PdAg3 (Pm-3m)
functional: DFT-r2SCAN
heat of formation: -0.07 eV per atom

T-phase Mg8Zn9Al3
functional: DFT-r2SCAN
total magnetic moment per atom: 0.00 Bohr magnetons per atom

AgReTe4 (P2_1/c)
functional: r²SCAN+rVV10
ρ: 8.85 g/cc
energy relative to competing phases: 115 meV per atom
cohesive energy: 3.54 eV per atom
density of states at the Fermi energy: 0.48 per eV per atom

KScSe2 (R-3m)
functional: the study of doping limits (r²SCAN, against HSE06's band edges)
Fermi-level limit for hole doping, measured upward from the top of the valence band: -0.51 eV
E_C − E_F at the n-type doping limit: -0.82 eV
larger of the n-type and p-type doping limits: -0.51 eV

trirutile Fe2TeO6
functional: r²SCAN+rVV10
ρ: 5.80 g/cc
energy relative to competing phases: -72 meV per atom
cohesive energy: 4.76 eV per atom

GeSi4C5 (P6_3mc)
functional: r²SCAN+rVV10
volume per atom: 10.6 Å³/atom

tetragonal Mo5Si3 (I4/mcm)
functional: DFT-r2SCAN
E_form of the lowest-energy stoichiometric antisite pair: 2.45 eV

MgAl2SnN4 (Pmn21), (010) surface
functional: DFT-r2SCAN
surface energy γ: 2.03 J/m^2

SrPbTe2 (1 1 0) surface (P4/mmm)
functional: r²SCAN+rVV10
ionization energy: 4.67 eV

TlPa3O8 (R-3m)
functional: DFT-HSE06
calculated direct band gap: 3.51 eV

RhNbO4 (Pca2_1)
functional: DFT-r2SCAN
heat of formation: -2.07 eV per atom

PaFe4P12 (Im-3)
functional: DFT-r2SCAN
volume per atom: 13.7 Å³/atom

CaTi4Mo4Sn3B12 (P-3m1)
functional: DFT-PBEsol
heat of formation: -0.73 eV per atom

Ta2AlB2 (0 0 1) surface (Pmmn), slab: large
functional: RPBE
CO adsorption energy (RPBE): -0.80 eV

AlSb2 (Cmc21)
functional: r²SCAN+rVV10
bulk modulus: 34 GPa

GaTaN2 (R3m)
functional: DFT-r2SCAN
ρ: 10.47 g/cc
energy relative to competing phases: 329 meV per atom
cohesive energy: 5.77 eV per atom

Ni2NbSn (Fm-3m), (110) surface, slab: large
functional: the study of adsorption in BEEF-vdW (on RPBE's structures)
BEEF-vdW ensemble uncertainty in the H adsorption energy: 0.06 eV

NiCoO2 (R-3m)
functional: r²SCAN+U
heat of formation: -0.89 eV per atom

LiHfNiAl (F-43m)
functional: DFT-r2SCAN
heat of formation: -0.50 eV per atom

LuCoSi (P4/nmm)
functional: DFT-r2SCAN
largest local moment: 0.49 μB
magnetization: 0.00 T
magnitude of the spin polarisation of the Fermi-level density of states: 0.00 %
energy advantage of parallel spin alignment over the best alternative arrangement: -6 meV per magnetic atom

PbSb2O6-type SrSb2O6 (P-31m)
functional: DFT-r2SCAN
ρ: 5.42 g/cc
energy relative to competing phases: -104 meV per atom
cohesive energy: 4.74 eV per atom

BiPtTe (Pca21)
functional: DFT-r2SCAN
bulk modulus: 95 GPa

UCo2Ge2 (I4/mmm)
functional: DFT-r2SCAN
heat of formation: -0.41 eV per atom

Na2P3H (P-1)
functional: DFT-HSE06
calculated band gap: 1.56 eV

GeSb2Se4 (R3m)
functional: r²SCAN+rVV10
total magnetic moment per atom: 0.00 Bohr magnetons per atom

kyanite-type Al2GeO5, neutral missing O atom, O-rich conditions
functional: DFT-r2SCAN
formation energy E_f: 4.35 eV

Co2O3 (R-3c), ion: Cu, by: interstitial, directions: 1
functional: a search for hops corrected in HSE06 (with a learned potential, which alone relaxed some or all structures)
E_m (Cu_i, lowest-barrier path, HSE06): 3.48 eV

CeCdF6 (R-3)
functional: DFT-r2SCAN
volume per atom: 20.5 Å³/atom

Cs8(NO2)(N3)7 (Pc)
functional: DFT-HSE06
calculated band gap: 4.27 eV

PtSi2 (Fm-3m)
functional: DFT-r2SCAN
ρ: 8.71 g/cc
cohesive energy: 5.43 eV per atom
density of states at the Fermi energy: 0.246 per eV per atom

KY2ThSb2Te2 (P63/mmc)
functional: r²SCAN+rVV10
γ (most stable face and termination): 0.52 J/m^2
WF of the most easily formed facet in its most stable termination: 1.19 eV

BaMg30B42 (P3)
functional: DFT-r2SCAN
volume per atom: 11.8 Å³/atom